DFT results

gamma′-Ni3Al (Pm-3m), (311) surface, 5.3 Å film
functional: DFT (r2SCAN)
average DOS within approximately ±0.2 eV of the Fermi level: 0.793 states/eV per atom
electron spin polarization in an energy window around EF: -56.19 %
maximum site-projected spin moment: 0.595 Bohr magnetons

ZrPt6Zn5 (Cmmm), (010) surface, 12.0 Å film
functional: DFT-PBEsol
average DOS within approximately ±0.2 eV of the Fermi level: 0.489 states/eV per atom

La6In2Al (P-62m, No. 189), (10-10) facet, film 21.9 angstroms in thickness
functional: DFT-PBEsol
average DOS within approximately ±0.2 eV of the Fermi level: 1.502 states/eV per atom

La2Ni2Sn (P4/mbm, No. 127)
functional: r2SCAN-L
average DOS within approximately ±0.2 eV of the Fermi level: 0.726 states/eV per atom

ordered Sr1.5Ca0.5Zn, (110)-oriented slab, around 8 Å in thickness
functional: DFT (r2SCAN)
average DOS within approximately ±0.2 eV of the Fermi level: 0.959 states/eV per atom

CoSeS (P3m1), sheet, 2 layers
functional: TM
average DOS within approximately ±0.2 eV of the Fermi level: 0.632 states/eV per atom

V3W3Cr2 (Immm, No. 71), (010) facet, film 6.4 angstroms in thickness
functional: DFT-PBEsol
average DOS within approximately ±0.2 eV of the Fermi level: 1.148 states/eV per atom

SrNiCu2 (R3m, No. 160), (11-20) facet, film 8.2 angstroms in thickness
functional: AM05
average DOS within approximately ±0.2 eV of the Fermi level: 0.458 states/eV per atom

V4Cr2Mn3 (P-3m1, No. 164), (10-11) facet, film 12.6 angstroms in thickness
functional: DFT-PBEsol
average DOS within approximately ±0.2 eV of the Fermi level: 0.860 states/eV per atom

Zr2GaN (R3m), (11-20) surface, 9.7 Å film
functional: HISS
average DOS within approximately ±0.2 eV of the Fermi level: 0.436 states/eV per atom

PdPtGe (I-4m2, No. 119), (100) facet, film 6.0 angstroms in thickness
functional: DFT-PBEsol
average DOS within approximately ±0.2 eV of the Fermi level: 0.313 states/eV per atom

ZrTaC2 (Pmmn, No. 59), (010) facet, film 6.8 angstroms in thickness
functional: DFT (r2SCAN)
average DOS within approximately ±0.2 eV of the Fermi level: 0.284 states/eV per atom

palladium (Pd), (111) facet, film 4.5 angstroms in thickness
functional: DFT (LDA)
average DOS within approximately ±0.2 eV of the Fermi level: 2.496 states/eV per atom

Pt5Ni (Cmmm, No. 65)
functional: DFT-PBEsol
average DOS within approximately ±0.2 eV of the Fermi level: 1.642 states/eV per atom
electron spin polarization in an energy window around EF: -28.94 %
maximum site-projected spin moment: 0.713 Bohr magnetons

GdCu2Ge2 (I4/mmm, No. 139), (100) facet, film 4.0 angstroms in thickness
functional: DFT (r2SCAN)
remark: doubtful
average DOS within approximately ±0.2 eV of the Fermi level: 0.309 states/eV per atom

HfTa2MoC3 (R3m, No. 160), (11-20) facet, film 7.8 angstroms in thickness
functional: DFT (r2SCAN)
average DOS within approximately ±0.2 eV of the Fermi level: 0.548 states/eV per atom

Pd2B (Pnnm, No. 58)
functional: HSEsol
average DOS within approximately ±0.2 eV of the Fermi level: 0.214 states/eV per atom

Fe4Rh5Cu (P4/mmm, No. 123)
functional: HISS
average DOS within approximately ±0.2 eV of the Fermi level: 0.128 states/eV per atom
electron spin polarization in an energy window around EF: 15.09 %
maximum site-projected spin moment: 3.752 Bohr magnetons

Hf3CoGe2 (Pnma, No. 62), (100) facet, film 10.5 angstroms in thickness
functional: optB88-vdW
average DOS within approximately ±0.2 eV of the Fermi level: 0.714 states/eV per atom

Mg2YPd4Al (R-3m, No. 166)
functional: DFT (r2SCAN)
average DOS within approximately ±0.2 eV of the Fermi level: 0.385 states/eV per atom

BaAg2Al (R-3m, No. 166)
functional: r2SCAN+D3(BJ)
average DOS within approximately ±0.2 eV of the Fermi level: 0.512 states/eV per atom
mean Fermi speed: 6.104 10⁵ m/s

Ti3Ru (Immm, No. 71), (100) facet, film 9.2 angstroms in thickness
functional: SG4
average DOS within approximately ±0.2 eV of the Fermi level: 1.381 states/eV per atom

ordered InP0.25As0.75 (R-3m, No. 166)
functional: DFT (r2SCAN)
average DOS within approximately ±0.2 eV of the Fermi level: 0.519 states/eV per atom

MgAgSn (I4/mmm, No. 139)
functional: DFT-PBEsol
remark: doubtful
average DOS within approximately ±0.2 eV of the Fermi level: 0.386 states/eV per atom